r2SCAN+rVV10//rev-vdW-DF2 predicts that the reaction 5 Ni(CH2CHCH2)Cp(g) + 8 AlCl3(g) + 29/2 H2(g) → Ni5Al3(s) + 5 AlCp(g) + 5 C2H2(g) + 5 CH4(g) + 24 HCl(g) (remark: this method missed its lab check, putting depositions too far uphill) has an electronic reaction energy of 29.31 eV, a reaction free energy with each gas at 1 bar (200 °C) of 20.94 eV, a reaction free energy with each gas at 1 bar (300 °C) of 19.21 eV and a reaction free energy with each gas at 1 bar (400 °C) of 17.50 eV. rev-vdW-DF2 gives the reaction 31 Ni(Me-amd)2(g) + 12 SiHCl3(g) → Ni31Si12(s) + 62 CH3NC(CH3)NCH2(g) + 19 H2(g) + 36 HCl(g) (Me-amd: N,N'-dimethylacetamidinate) (remark: this method missed its lab check, putting depositions too far uphill) an electronic reaction energy of 62.92 eV, a reaction free energy with each gas at 1 bar (200 °C) of 1.37 eV, a reaction free energy with each gas at 1 bar (300 °C) of -9.38 eV and a reaction free energy with each gas at 1 bar (400 °C) of -20.17 eV. r2SCAN+rVV10//rev-vdW-DF2 gives the reaction Co(CO)4(g) + SiHCl3(g) + H2(g) → CoSi(s) + 4 CO(g) + 3 HCl(g) (remark: this method missed its lab check, putting depositions too far uphill) an electronic reaction energy of 3.79 eV, a reaction free energy with each gas at 1 bar (200 °C) of 1.07 eV, a reaction free energy with each gas at 1 bar (300 °C) of 0.55 eV and a reaction free energy with each gas at 1 bar (400 °C) of 0.03 eV. RPBE//rev-vdW-DF2 gives the reaction WOF4(g) + 2/3 CH3CH2OH(g) → W(s) + 1/3 CO2(g) + CO(g) + 4 HF(g) (remark: this method missed its lab check, putting depositions too far uphill) an electronic reaction energy of 4.18 eV, a reaction free energy with each gas at 1 bar (200 °C) of 1.58 eV, a reaction free energy with each gas at 1 bar (300 °C) of 1.08 eV and a reaction free energy with each gas at 1 bar (400 °C) of 0.58 eV. r2SCAN+rVV10//rev-vdW-DF2 gives the reaction CoCp2(g) + 4 SiH3Cl(g) → CoSi2(s) + 2 SiCl2(g) + 5 C2H2(g) + 6 H2(g) (remark: this method missed its lab check, putting depositions too far uphill) an electronic reaction energy of 12.46 eV, a reaction free energy with each gas at 1 bar (200 °C) of 6.41 eV, a reaction free energy with each gas at 1 bar (300 °C) of 5.30 eV and a reaction free energy with each gas at 1 bar (400 °C) of 4.17 eV. r2SCAN+rVV10//rev-vdW-DF2 predicts that the reaction Mo(C6H6)2(g) + 2/3 Si3H8(g) → MoSi2(s) + C6H6(g) + 3 C2H2(g) + 8/3 H2(g) (remark: this method missed its lab check, putting depositions too far uphill) has an electronic reaction energy of 4.04 eV, a reaction free energy with each gas at 1 bar (200 °C) of 0.33 eV, a reaction free energy with each gas at 1 bar (300 °C) of -0.36 eV and a reaction free energy with each gas at 1 bar (400 °C) of -1.06 eV. optB88-vdW//rev-vdW-DF2 predicts that the reaction 1/2 [ScCl3]2(g) + 5/2 SiH3CH3(g) → ScSi(s) + 3/2 SiCl2(g) + 5/2 H2(g) + 5/2 CH4(g) (remark: this method missed its lab check, putting depositions too far uphill) has an electronic reaction energy of 2.74 eV, a reaction free energy with each gas at 1 bar (200 °C) of 0.84 eV, a reaction free energy with each gas at 1 bar (300 °C) of 0.46 eV and a reaction free energy with each gas at 1 bar (400 °C) of 0.07 eV. r2SCAN+rVV10//rev-vdW-DF2 gives the reaction Ru(hfac)2(CO)2(g) + 11 Zn(C2H5)2(g) → Ru(s) + 11 Zn(g) + 25 C2H4(g) + 6 CO(g) + 12 HF(g) (hfac: hexafluoroacetylacetonate) (remark: this method missed its lab check, putting depositions too far uphill) an electronic reaction energy of 30.80 eV, a reaction free energy with each gas at 1 bar (200 °C) of 0.81 eV, a reaction free energy with each gas at 1 bar (300 °C) of -4.98 eV and a reaction free energy with each gas at 1 bar (400 °C) of -10.70 eV.